Simulation summary

Q: What does r²SCAN give for Al2CN in Pmc21, #26 (without spin polarization)?
A: The volume is 11.3 Å³ per atom.

Q: What does PBEsol give for Ag2GeLi in Fm-3m, #225?
A: The D_calc is 7.85 g/cm^3, the energy relative to the most stable decomposition products is -9 meV atom⁻¹ and the DOS at EF is 0.24 per eV per atom.

Q: What does r²SCAN give for Mg31O32Zn in P4/mmm, #123?
A: The bulk modulus B is 168 GPa.

Task: estimate the r²SCAN result for La3Be2P4N11 in P4bm.
Answer: modulus of rigidity 76 GPa and E-modulus 191 GPa

Task: estimate the r²SCAN+rVV10 result for I6K3Sm in P21/c, #14 (remark: 4f moments left out).
Answer: total magnetic moment per atom 0.00 μB per atom

Q: What does r²SCAN give for AgB3HfMg in P-3m1, #164?
A: The r2SCAN resistivity of a square wire of width 8 nm at room temperature is 21.5 μΩ cm.

Task: estimate the G0W0@r²SCAN result for β-cristobalite-type germanium dioxide in I-42d, #122.
Answer: hole Fermi-surface complexity factor from one-shot GW 4.6, mh* (G0W0, lightest direction) 4.26 m_e, G0W0 hole effective mass along the heaviest direction 5.37 m_e, assured p-type complexity factor calculated with G0W0 2.1 and assured valence-band density of states effective mass in the G0W0 approximation 8.96 m_e

Q: What does HSE06 give for oxygen difluoride in Aea2, #41?
A: The calculated Eg (direct) is 5.48 eV.

Task: estimate the r²SCAN result for molybdenum trioxide in P63/m, #176.
Answer: bulk modulus B 41 GPa

Q: What does r²SCAN+rVV10 give for Be3Ni2Zr in P6/mmm, #191?
A: The resistivity × mean free path (ρλ) is 10.7 10⁻¹⁶ Ω m², the ρ × λ (best axis) is 6.7 10⁻¹⁶ Ω m², the ρ0λ along the worst transport axis is 15.3 10⁻¹⁶ Ω m² and the current spin polarization (I_maj − I_min)/(I_maj + I_min) is -4 %.

Task: estimate the r²SCAN result for Nb3Si8Tc in P4/mmm, #123.
Answer: volume 14.1 Å³ per atom

Q: What does r²SCAN give for the (11-23) surface plane of Cu2GaO4 in R-3m, #166 (remark: perhaps lowered by a distortion)?
A: The surface energy per unit area is 0.75 J m⁻².

Task: estimate the PBEsol result for Li2MgO24Sc4Si8 in C2/m, #12.
Answer: total magnetic moment per atom 0.00 μB per atom

Q: What does r²SCAN+DMFT at 600 K with a fixed double counting give for MnCoNiSi in F-43m (double counting: fixed, bands: r2scan, kelvin: 600)?
A: The change in resistivity ρ on lowering the assumed scattering rate from Γ to Γ/10 is 13 %, the paramagnetic PF (DMFT, 600 K) is 0.8 μW/(cm K²) and the paramagnetic DMFT electronic thermal conductivity at 600 K is 10.1 W/(m·K).

Q: What does r²SCAN+U give for O6Ti2V in Pmn21, #31?
A: The calculated Eg (direct) is 1.51 eV.

Task: estimate the r²SCAN, from the Fermi surface result for B2MnW2 in P4/mbm, #127.
Answer: mean plasma frequency 4.08 eV